When the gas-phase dissociative electron attachment e⁻ + BH3(py) → BH2(py)⁻ + H (py: pyridine) is calculated with CCSD(T)//ωB97X-D3(BJ) (remark: not checked against measurements), the thermochemical threshold at 0 K is 2.49 eV.
When the electron-induced dipolar dissociation of gaseous TaCl4I into Cl⁻ and TaCl3I⁺ is calculated with r²SCAN-D4//ωB97X-D3(BJ) (remark: not checked against measurements), the thermochemical threshold at 0 K is 7.02 eV.
When the gas-phase dissociative electron attachment e⁻ + Cu(OiPr) → Cu⁻ + OiPr is calculated with B2GP-PLYP-D3(BJ)//ωB97X-D3(BJ) (remark: not checked against measurements), the thermochemical threshold at 0 K is 1.62 eV.
When the gas-phase dipolar dissociation e⁻ + OCH2CF3 → CF3⁻ + HCHO⁺ + e⁻ (parent molecule: 2,2,2-trifluoroethoxyl radical) is calculated with CCSD(T)//ωB97X-D3(BJ) (remark: not checked against measurements), the thermochemical threshold at 0 K is 9.86 eV.
We ran CCSD(T)//ωB97X-D3(BJ) on dissociative electron ionisation of isolated In(NH3) (products: In, NH3⁺, 2 e⁻) (remark: not checked against measurements) and found that its thermochemical threshold at 0 K is 10.37 eV.
We ran B2GP-PLYP-D3(BJ)//ωB97X-D3(BJ) on the gas-phase dissociative electron attachment e⁻ + SnMe3(CH2Ph) → SnMe3⁻ + CH2Ph (remark: not checked against measurements; spin-contaminated) and found that its thermochemical threshold at 0 K is 1.13 eV.
We ran r²SCAN-D4//ωB97X-D3(BJ) on the dissociative (e,2e) reaction of gas-phase ZnCl(OAc) leading to neutral ZnCl and structurally rearranged OAc⁺ (remark: not checked against measurements) and found that its thermochemical threshold at 0 K is 12.03 eV.
When the gas-phase dissociative ionization e⁻ + Zr(MeCp)Me → Zr(MeCp)⁺ + CH3 + 2 e⁻ is calculated with ωB97M-V//ωB97X-D3(BJ) (remark: not checked against measurements), the thermochemical threshold at 0 K is 8.38 eV.
When dissociative electron attachment to gas-phase MoOF4 yielding F⁻ and MoOF3 is calculated with PBE0-D3(BJ)//ωB97X-D3(BJ) (remark: not checked against measurements), the thermochemical threshold at 0 K is 1.07 eV.
We ran CCSD(T)//ωB97X-D3(BJ) on the electron-induced fragmentation of a free Rh(O2CH) molecule into a singly charged rhodium cation, neutral O2CH and 2 outgoing electrons (remark: not checked against measurements; an atom's spin-orbit lowering may be too small) and found that its thermochemical threshold at 0 K is 11.26 eV.
We ran PBE0-D3(BJ)//ωB97X-D3(BJ) on the gas-phase dissociative electron attachment e⁻ + Ru(NMe2)2 → Ru(NMe2) + NMe2⁻ (remark: not checked against measurements) and found that its thermochemical threshold at 0 K is 2.41 eV.
When the gas-phase dissociative ionization e⁻ + Ta(OMe)3 → Ta(OMe)2⁺ + OCH3 + 2 e⁻ is calculated with B2GP-PLYP-D3(BJ)//ωB97X-D3(BJ) (remark: not checked against measurements; a ground state's spin is unsure), the thermochemical threshold at 0 K is 11.42 eV.